compound	symmetry	system	theory	remark	result
2H-molybdenum disulfide	P63/mmc, #194	S-site O (O(S)), 2H polytype, at the measured lattice, charge 0, C3v symmetry, atom: the defect's O, with 3 Mo as neighbours	r2SCAN	-	maximum eigenvalue of the atom's 3×3 on-site Hessian block (all other atoms frozen) 16.1 eV/Å²; middle eigenvalue of the on-site force-constant matrix with all other atoms held fixed 12.8 eV/Å²; minimum principal value of the onsite force-constant tensor Φii (all other atoms clamped) 12.6 eV/Å²
ordered Hf0.5Zr0.5O2	Pc, #7	H–W complex (H(i)–W(Hf)), polar orthorhombic phase, Hf and Zr in alternate (001) planes, charge -1, C1 symmetry, atom: the defect's H, with 1 W, 2 O and 1 Zr as neighbours	r2SCAN	-	maximum eigenvalue of the atom's 3×3 on-site Hessian block (all other atoms frozen) 13.4 eV/Å²; middle eigenvalue of the on-site force-constant matrix with all other atoms held fixed 8.01 eV/Å²; minimum principal value of the onsite force-constant tensor Φii (all other atoms clamped) 3.00 eV/Å²; harmonic ZPE(H) − ZPE(D) 77 meV
rock-salt magnesium oxide	-	Sc–B complex (Sc(Mg)–B(Mg)), charge 0, C1 symmetry, atom: the defect's B, with 2 O and 2 Mg as neighbours	r2SCAN	-	maximum eigenvalue of the atom's 3×3 on-site Hessian block (all other atoms frozen) 22.6 eV/Å²; middle eigenvalue of the on-site force-constant matrix with all other atoms held fixed 15.6 eV/Å²; minimum principal value of the onsite force-constant tensor Φii (all other atoms clamped) 10.1 eV/Å²
wurtzite gallium nitride	P63mc, #186	N–Sn complex (N(i)–Sn(Ga)), charge 0, C1 but nearly Cs symmetry, atom: the defect's N, with 1 N, 2 Ga and 1 Sn as neighbours	r2SCAN	-	maximum eigenvalue of the atom's 3×3 on-site Hessian block (all other atoms frozen) 36.1 eV/Å²; middle eigenvalue of the on-site force-constant matrix with all other atoms held fixed 12.8 eV/Å²; minimum principal value of the onsite force-constant tensor Φii (all other atoms clamped) 11.5 eV/Å²
polar orthorhombic hafnium oxide	Pca21, #29	O-site N (N(O)), charge +2, at a 3-fold site of O, C1 symmetry, atom: the defect's N, with 1 O and 2 Hf as neighbours	r2SCAN	-	maximum eigenvalue of the atom's 3×3 on-site Hessian block (all other atoms frozen) 29.8 eV/Å²; middle eigenvalue of the on-site force-constant matrix with all other atoms held fixed 22.8 eV/Å²; minimum principal value of the onsite force-constant tensor Φii (all other atoms clamped) 6.06 eV/Å²
monoclinic zirconia	P21/c, #14	Sr–N complex (Sr(Zr)–N(O)), charge -1, at a 3-fold site of O, C1 symmetry, atom: the defect's N, with 1 O, 3 Zr and 1 Sr as neighbours	r2SCAN	-	maximum eigenvalue of the atom's 3×3 on-site Hessian block (all other atoms frozen) 28.0 eV/Å²; middle eigenvalue of the on-site force-constant matrix with all other atoms held fixed 16.3 eV/Å²; minimum principal value of the onsite force-constant tensor Φii (all other atoms clamped) 5.75 eV/Å²
diamond-cubic Ge	Fd-3m	C on Ge's site next to interstitial H, at the measured lattice, charge 0, C3v symmetry, atom: the defect's H, with 1 C as neighbours	r2SCAN	-	maximum eigenvalue of the atom's 3×3 on-site Hessian block (all other atoms frozen) 24.7 eV/Å²; middle eigenvalue of the on-site force-constant matrix with all other atoms held fixed 3.09 eV/Å²; minimum principal value of the onsite force-constant tensor Φii (all other atoms clamped) 3.09 eV/Å²; harmonic ZPE(H) − ZPE(D) 78 meV
bixbyite In2O3	Ia-3	N on O's site next to Si on In's site, charge +4, C1 symmetry, atom: the defect's Si, with 3 O and 1 N as neighbours	r2SCAN	the defect has a further local mode, which wasn't calculated	maximum eigenvalue of the atom's 3×3 on-site Hessian block (all other atoms frozen) 51.6 eV/Å²; middle eigenvalue of the on-site force-constant matrix with all other atoms held fixed 38.9 eV/Å²; minimum principal value of the onsite force-constant tensor Φii (all other atoms clamped) 37.1 eV/Å²
BN (boron nitride)	F-43m, #216	native B interstitial (B(i)), charge +3, Td symmetry, atom: the defect's B, with 4 N and 6 B as neighbours	r2SCAN	-	maximum eigenvalue of the atom's 3×3 on-site Hessian block (all other atoms frozen) 26.6 eV/Å²; middle eigenvalue of the on-site force-constant matrix with all other atoms held fixed 26.2 eV/Å²; minimum principal value of the onsite force-constant tensor Φii (all other atoms clamped) 25.8 eV/Å²
cubic gallium arsenide	-	vacancy–N complex (v(Ga)–N(As)), charge -3, C3v symmetry, atom: the defect's N, with 3 Ga as neighbours	r2SCAN	-	maximum eigenvalue of the atom's 3×3 on-site Hessian block (all other atoms frozen) 18.3 eV/Å²; middle eigenvalue of the on-site force-constant matrix with all other atoms held fixed 18.3 eV/Å²; minimum principal value of the onsite force-constant tensor Φii (all other atoms clamped) 3.29 eV/Å²
wurtzite zinc oxide	-	vacancy–N complex (v(O)–N(O)), charge +2, Cs symmetry, atom: the defect's N, with 4 Zn as neighbours	r2SCAN	-	maximum eigenvalue of the atom's 3×3 on-site Hessian block (all other atoms frozen) 20.5 eV/Å²; middle eigenvalue of the on-site force-constant matrix with all other atoms held fixed 11.5 eV/Å²; minimum principal value of the onsite force-constant tensor Φii (all other atoms clamped) 9.20 eV/Å²
cubic yttrium oxide	Ia-3, #206	F–Al complex (F(O)–Al(Y)), charge +1, C1 symmetry, atom: the defect's Al, with 4 O as neighbours	r2SCAN	-	maximum eigenvalue of the atom's 3×3 on-site Hessian block (all other atoms frozen) 20.5 eV/Å²; middle eigenvalue of the on-site force-constant matrix with all other atoms held fixed 17.4 eV/Å²; minimum principal value of the onsite force-constant tensor Φii (all other atoms clamped) 15.2 eV/Å²
rhombohedral lanthanum aluminate	R-3c, #167	H–Sr complex (H(i)–Sr(La)), charge 0, C1 symmetry, atom: the defect's H, with 1 O, 1 Sr and 1 La as neighbours	r2SCAN	-	maximum eigenvalue of the atom's 3×3 on-site Hessian block (all other atoms frozen) 37.2 eV/Å²; middle eigenvalue of the on-site force-constant matrix with all other atoms held fixed 4.73 eV/Å²; minimum principal value of the onsite force-constant tensor Φii (all other atoms clamped) 3.66 eV/Å²; harmonic ZPE(H) − ZPE(D) 93 meV
4H-silicon carbide	P63mc, #186	C–C complex (C(Si)–C(Si)), 4H polytype, charge +1, C1 symmetry, atom: the defect's C with the longer distance to its nearest C, with 4 C as neighbours	r2SCAN	-	maximum eigenvalue of the atom's 3×3 on-site Hessian block (all other atoms frozen) 26.8 eV/Å²; middle eigenvalue of the on-site force-constant matrix with all other atoms held fixed 21.3 eV/Å²; minimum principal value of the onsite force-constant tensor Φii (all other atoms clamped) 17.8 eV/Å²
B3 aluminum arsenide	-	vacancy–C complex (v(As)–C(As)), charge 0, Cs symmetry, atom: the defect's C, with 4 Al as neighbours	r2SCAN	the defect has a further local mode, which wasn't calculated	maximum eigenvalue of the atom's 3×3 on-site Hessian block (all other atoms frozen) 17.1 eV/Å²; middle eigenvalue of the on-site force-constant matrix with all other atoms held fixed 13.9 eV/Å²; minimum principal value of the onsite force-constant tensor Φii (all other atoms clamped) 12.5 eV/Å²
ZB indium phosphide	-	O–N complex (O(P)–N(P)), charge +1, Cs symmetry, atom: the defect's N, with 4 In as neighbours	r2SCAN	the structure may be metastable in r2SCAN	maximum eigenvalue of the atom's 3×3 on-site Hessian block (all other atoms frozen) 11.6 eV/Å²; middle eigenvalue of the on-site force-constant matrix with all other atoms held fixed 8.88 eV/Å²; minimum principal value of the onsite force-constant tensor Φii (all other atoms clamped) 7.65 eV/Å²